Simulation summary

Crystal & Symmetry & System & Method & Remark & Direction-averaged surface stress (tensile positive) [N/m] \\
\hline
Ba3Lu2O7 & I4/mmm & (101) surface, ending in half a plane of Ba over O & r²SCAN & - & 0.1 \\
Ge2SiS4(1 1 0) surface & P21/c & GeS-terminated, with S beneath & r2SCAN+rVV10 & - & 0.0 \\
AgSnF5(1 0 -2) surface & C2/c & F-terminated, with AgSnF3 beneath & r²SCAN & - & 0.4 \\
Ba5Ag2(1 1 0) surface & C2/c & Ba-terminated, with BaAg beneath & r²SCAN & - & 0.4 \\
GaNb4S8 & F-43m & (110) surface, ending in 2 S over Nb & r²SCAN & - & 0.3 \\
V3Al2C(1 0 0) surface & P4132 & terminated by half a plane of VC, with Al beneath & r²SCAN & - & 1.7 \\
K6MgO4(11-20) surface & P63mc & K-terminated, with KO beneath & r²SCAN & The ionisation energy lies outside the usual range, so it may be wrong & 0.1 \\
AgP15(1 -1 1) surface & P-1 & terminated by 3 P, with 3 P and 3 P beneath & r2SCAN+rVV10 & - & 0.0 \\
Ba2TiAs3(1 1 0) surface & Cmcm & Ba-terminated, with As beneath & r2SCAN+rVV10 & - & 1.1 \\
scheelite-type ScVO4 & I41/a & (101) surface, ending in ScO over O & r²SCAN & - & 0.1 \\
L12 YIn3(1 1 0) surface & - & terminated by half a plane of In, with YIn beneath & r²SCAN & - & 1.1 \\
Y5Ge3O(11-22) surface & P63/mcm & Y2Ge-terminated, with 2 Ge beneath & r²SCAN & - & 1.1 \\